We ran HSE06-D3(BJ)//r2SCAN+rVV10 on the reaction N-[C4H8O]* + RuCp2 → N-Ru(C5H5)* + [C4H8O]C5H5* (RuCp2 = bis(cyclopentadienyl)ruthenium) at a full inhibitor layer of butanal (bound by butanal → C4H8O*; 0.9 per nm²) on a-Si3N4 surface bearing 4.3 NH2 groups and 4.3 NH groups per nm² (1.16 nm² periodic slab model) (remark: not checked against measurements; its edge-sharing tetrahedra may be unusually reactive; one patch of a glass that a learned potential made; the slab has a lower form) and found that its reaction energy (from the separated reactants to the adsorbed products) is 1.97 eV. When the reaction O-H* + WCl5 → O-WCl4* + HCl at a full inhibitor layer of bis(dimethylamino)dimethylsilane (bound by SiMe2(NMe2)2 + H* → SiC4H12N* + C2H7N; 2.1 per nm²) on a-SiO2 with a surface OH coverage of 4.1 per nm² (1.45 nm² periodic slab model) is calculated with rev-vdW-DF2//r2SCAN+rVV10 (remark: not checked against measurements; one patch of a glass that a learned potential made; the slab has a lower form), the reaction energy (from the separated reactants to the adsorbed products) is 0.07 eV and the reaction energy (from the separated reactants to the separated products) is 0.44 eV.